Computed values

[SCAN] GeSc2SeTe3 in Imm2, -3.6% biaxial strain in the (001) plane: theoretical energy gap = 0.28 eV
[PBE+U] rhombohedral Mn3TiY4O14 in R-3m: volume per atom = 11.6 Å³ per atom
[WC] rhombohedral PbMgS2 in R3m: enthalpy of formation = -0.85 eV/atom
[DFT-PBEsol] Zr4S3Se5 in P3m1, on the lattice of Pt4S3Se5: DOS within ~0.4 eV of EF = 0.172 states/eV per atom
[PW91] Si2CGe in Pm: theoretical energy gap = 0.00 eV
[PBEsol+D3(BJ)] orthorhombic AlB3P4 in Imm2 (remark: doubtful): DOS within ~0.2 eV of EF = 0.051 states/eV per atom
[DFT-PBE] ScNbAs2Cl2 in P-6m2 (remark: doubtful: it includes the strain energy of another functional's geometry): enthalpy of formation = -0.60 eV/atom
[DFT-r2SCAN] cubic TlO4Cl in F-43m, ε_biax = +2.25% in the (110) plane, all other strains zero: average electron effective mass = 0.82 m_e
[DFT-r2SCAN] cubic Mn in Fm-3m: DOS within ~0.2 eV of EF = 1.282 states/eV per atom, average vF = 4.360 10⁵ m/s
[GFN1-xTB (tight binding)] HfSi5C6 in P3m1 (remark: without LO-TO splitting): maximum zone-center phonon frequency (no LO-TO splitting) = 852 cm⁻¹
[DFT-r2SCAN] LiTl2CrF6 in Fm-3m: maximum local spin moment = 2.870 μ_B
[DFT-r2SCAN] monoclinic MoWTi2C4 in C2/m: DOS within ~0.2 eV of EF = 0.313 states/eV per atom